DFT results

We ran DFT (PBE) on Heusler GeMnNi2 (Fm-3m) and found that its theoretical band gap is 0.00 eV.

When V7Fe14Ga3Ge4 (Immm) is calculated with r2SCAN meta-GGA, the net magnetic moment is 0.00 μB/atom.

When Rh3Zn2Ge (rhodium zinc germanide) (Cmcm) is calculated with r2SCAN meta-GGA, the net magnetic moment is 0.00 μB/atom.

When BaLa2Se4 (barium lanthanum selenide) (I-42d) is calculated with HSE06 hybrid DFT, the theoretical band gap is 2.60 eV.

When the (111) surface of CaLa2Pt2 (Cmmm) is calculated with r2SCAN+rVV10, the work function is 2.72 eV.

When AuTaS2 (gold tantalum sulfide) (P-6m2) is calculated with DFT (PBE), the volume is 18.8 Å³/atom.

We ran DFT (PBEsol) on ScNi3Ru3P4 (scandium nickel ruthenium phosphide) (Amm2) and found that its volume is 12.6 Å³/atom.

When the Li-Ru-Al compound LiRu2Al3 (Cmmm) is calculated with r2SCAN+rVV10, the volume is 13.4 Å³/atom.

We ran our DFT code (r2SCAN) on the diamond C(111):F surface (ε = −2%) and found that its ionisation potential is 7.92 eV and its electron affinity is 3.53 eV.

We ran r2SCAN+D4 on alpha-hafnium nitride bromide and found that its density is 7.05 g/cm³ and its energy above competing phases is 11 meV/atom.

When Ba2YVO6 (barium yttrium vanadium oxide) (Fm-3m) is calculated with r2SCAN meta-GGA, the theoretical band gap is 1.80 eV.

When Al2O3: the α-Al2O3(0001) surface with 1 O and 3 H added, structure b981cb is calculated with our DFT code (PBEsol), the energy from the start is -3.14 eV.

When the Ca-Gd-Pt compound CaGdPt2 (Fm-3m) is calculated with r2SCAN meta-GGA, the volume is 21.1 Å³/atom.

When CuMo2N3 (copper molybdenum nitride) (P-6m2) is calculated with r2SCAN+rVV10, the density is 7.77 g/cm³, the cohesive energy is 5.56 eV/atom and the states at Fermi level is 0.368 per eV per atom.

We ran our DFT code (r2SCAN) on SnS, doped with 10^19.95 cm⁻³ Na, grown at 500 °C with anion share 0.98 and found that its log10 of the holes per cm³ is 20.14, its acceptor level is 0.00141 eV, its log10 of the compensating charge per cm³ is 14.09 and its supersaturation is -0.186 eV.

When Na2BaSnTe4 (sodium barium tin telluride) (I-42m) (face: (0 0 1)) is calculated with PET-OMat, on slabs that it relaxed and DFT didn't, the mean surface energy of the equilibrium shape, from slabs that a learned potential alone relaxed is 0.22 J/m², the share of the equilibrium shape on its main form of face, from slabs that a learned potential alone relaxed is 32 %, the flatness of the equilibrium shape, from slabs that a learned potential alone relaxed is 1.01, the elongation of the equilibrium shape, from slabs that a learned potential alone relaxed is 1, the sphericity of the equilibrium shape, from slabs that a learned potential alone relaxed is 0.93 and the share of the equilibrium shape on {001}, from slabs that a learned potential alone relaxed is 19 %.

When the (0001) surface of KAlSbH (P3m1) is calculated with r2SCAN+rVV10 (remark: may be polar), the surface energy is 0.48 J/m2.

When 40 nm As-doped Si (6×10²⁰ cm⁻³) on B-doped Si (1×10¹⁸ cm⁻³) after annealing at 1250 °C for 0.0015 s is calculated with VASP (r2SCAN) with the Fermi model, the drive-in is 2.87 nm, the sheet resistance is 160 Ω/sq, the slope at the junction is 0.489 nm/decade and the active dopant at the surface is 19.2 10¹⁹ cm⁻³.

When CdI2-type hafnium ditelluride is calculated with r2SCAN+rVV10, the volume is 30.9 Å³/atom.

When the point defect H_i in NaCaAs (sodium calcium arsenide) (F-43m) is calculated with the study of a defect (r2SCAN+rVV10, against HSE06's band edges), the defect's formation energy in mid-gap, under the growth that favours it is 1.25 eV.

We ran NEVPT2 on AsO6TaZn (P312) and found that its energy of Ni²⁺'s ³T2 band is 0.68 eV, its energy of Ni²⁺'s ³T1(F) band is 1.17 eV and its energy of Ni²⁺'s ³T1(P) band is 2.91 eV.

When monticellite (calcium magnesium orthosilicate) (Pnma) is calculated with r2SCAN+U ΔSCF, scaled to measurement, the estimated energy of Eu²⁺'s lowest 4f-5d absorption is 2.46 eV.

When NpCu2As2 (neptunium copper arsenide) (P-3m1) is calculated with r2SCAN meta-GGA (remark: the magnetic order is undecided), the net magnetic moment is 0.70 μB/atom.

We ran HSE06 defect energies in mass action on 4H-SiC, doped with 10^18.4 cm⁻³ Al, grown at 1700 °C with anion share 1 and 10^−1 bar of hydrogen, annealed at 1200 °C (remark: hydrogen from H2 or its compound with the anion, whichever gives it the lower chemical potential) and found that its log10 of the holes per cm³ is 17.34, its log10 of the compensating charge per cm³ is 12.83 and its supersaturation is -0.918 eV.

We ran r2SCAN+rVV10 on a (010)-oriented surface of BaYb4Si5 (barium ytterbium silicide) (Cmcm) and found that its surface energy is 0.27 J/m2.

We ran our DFT code (PBEsol) on Si: silicon with 1 As and 1 B added, and 1 Si removed, in charge state +1, structure 530ccc and found that its energy from the start is -0.81 eV.

When gamma-pentaniobium trisilicide is calculated with r2SCAN meta-GGA, the density is 7.02 g/cm³, the energy above competing phases is 107 meV/atom, the cohesive energy is 6.40 eV/atom and the states at Fermi level is 0.51 per eV per atom. In the lab, Nb5Si3 (P63/mcm) shows a density of 7.05 g/cm³ (hexagonal, stabilized by carbon, nitrogen and boron).

We ran r2SCAN meta-GGA on the Mg-Rh-Pd-Sn compound Mg2Rh2PdSn4 (I-4m2) and found that its formation energy is -0.48 eV/atom.

We ran DFT (PBE) on the Cs-Ba-Pt-Au compound CsBa4Pt4Au (Cmc2_1) (NSP calculation) and found that its density is 8.34 g/cm³, its cohesive energy is 3.99 eV/atom and its states at Fermi level is 0.38 per eV per atom.

When fluorite thorium dioxide is calculated with r2SCAN meta-GGA, the theoretical least direct gap is 4.99 eV. Experimentally, ThO2 (Fm-3m) has a band gap of 5.75 eV.

When a (001)-oriented surface of Zn2P2S6 (zinc phosphorus trisulfide) (C2/m) (against: water) is calculated with r2SCAN+rVV10, the semilocal ionisation energy is 6.23 eV and the semilocal electron affinity is 3.59 eV.

We ran PET-MAD (on structures that it relaxed, not DFT) on a (001)-oriented surface of YZrSb (yttrium zirconium antimonide) (I4/mmm) and found that its barrier to splitting gaseous N2 by a learned potential, which relaxed the structures is 2.94 eV and its barrier to splitting adsorbed N2 by a learned potential, which relaxed the structures is 3.37 eV.